vitreous Ga2O3, reaction Ga-O + NH3 → Ga-NH2 + H-O of one molecule with one Ga-O bond, lowest obtained in a survey of bonds of the same type by rev-vdW-DF2 on r2SCAN+rVV10 geometries (remark: barely checked against measurements; a learned potential made the glass; probably about 0.2 eV too low, to judge by coupled cluster on molecules; the search is unsure in glasses with a metal; the attacked bond doesn't fully break; includes a lasting rearrangement of the glass) => transition-state energy (relative to the free gas and the empty glass) -0.14 eV
amorphous SiO2 structure of typical density obtained via bond-switching moves, reaction Si-O + H2 → Si-H + H-O of one molecule with one Si-O bond, local geometry of one site selected for a low transition state: Si–O 1.62 Å, Si–O–Si 122°, 4 O nearest neighbours at the attacked Si, 2 Si at the leaving O by r2SCAN on r2SCAN+rVV10 geometries (remark: barely checked against measurements; the glass is a bond-switching model; probably about 0.2 eV too low, to judge by coupled cluster on molecules; the attacked bond doesn't fully break) => transition-state energy (relative to the free gas and the empty glass) 1.95 eV, activation barrier (from the molecule's lowest state beside the bond) 1.98 eV
vitreous As2Se3, reaction As-Se + NH3 → As-NH2 + H-Se of one molecule with one As-Se bond, mean from a sample of 3 typical bonds by r2SCAN+rVV10 (remark: barely checked against measurements; a learned potential made the glass; probably about 0.2 eV too low, to judge by coupled cluster on molecules; at some sites the attacked bond doesn't fully break; a higher saddle may lie on the way; at some sites a higher saddle may lie on the way) => transition-state energy (relative to the free gas and the empty glass) 1.37 eV
vitreous LaAlO3, reaction Al-O + H2 → Al-H + H-O of one molecule with one Al-O bond, for a representative 1.78 Å bond between the Al under attack (bound to 4 O) and the leaving-group O (bound to 2 Al and 1 La, at 114° and 122° to the bond) by r2SCAN+rVV10 (remark: barely checked against measurements; a learned potential made the glass; other bonds change too; probably about 0.2 eV too low, to judge by coupled cluster on molecules; the search is unsure in glasses with a metal) => transition-state energy (relative to the free gas and the empty glass) 2.13 eV
amorphous TiO2, reaction Ti-O + CH3OH → Ti-OCH3 + H-O of one molecule with one Ti-O bond, mean over 3 typical bonds by r2SCAN on r2SCAN+rVV10 geometries (remark: barely checked against measurements; a learned potential made the glass; probably about 0.2 eV too low, to judge by coupled cluster on molecules; the search is unsure in glasses with a metal; at some sites the attacked bond doesn't fully break; at some sites a higher saddle may lie on the way) => transition-state energy (relative to the free gas and the empty glass) 4.14 eV
non-crystalline SiBCN with 8 atom % H (represented by Si28B24N54C8H10), reaction Si-C + CH3OH → Si-OCH3 + H-C of one molecule with one Si-C bond, for one 1.93 Å Si–C bond selected for low transition-state energy, attacked Si coordinated by 3 N and 1 C, leaving C by 2 B and 2 Si, at 95°, 112° and 129° to the breaking bond by r2SCAN+rVV10 (remark: barely checked against measurements; the glass is a bond-switching model; this glass's gap and easiest reactions may be those of defects; probably about 0.2 eV too low, to judge by coupled cluster on molecules) => transition-state energy (relative to the free gas and the empty glass) 0.84 eV, activation barrier (from the molecule's lowest state beside the bond) 1.20 eV
vitreous Si4O5N2, reaction Si-O + HCl → Si-Cl + H-O of one molecule with one Si-O bond, lowest obtained in a survey of bonds of the same type by r2SCAN on r2SCAN+rVV10 geometries (remark: barely checked against measurements; a learned potential made the glass; probably about 0.2 eV too low, to judge by coupled cluster on molecules) => transition-state energy (relative to the free gas and the empty glass) 0.34 eV
vitreous GeSe, reaction Ge-Ge + HCl → Ge-Cl + H-Ge of one molecule with one Ge-Ge bond, single Ge–Ge bond (2.6 Å) chosen for a low TS energy, attacked Ge with 3 Se and 1 Ge neighbours, leaving Ge with 2 Se and 1 Ge neighbours at angles of 92° and 93° to the bond by r2SCAN on r2SCAN+rVV10 geometries (remark: barely checked against measurements; a learned potential made the glass; probably about 0.2 eV too low, to judge by coupled cluster on molecules; the highest of 2 saddles; the attacked bond doesn't fully break) => transition-state energy (relative to the free gas and the empty glass) 0.99 eV, activation barrier (from the molecule's lowest state beside the bond) 0.67 eV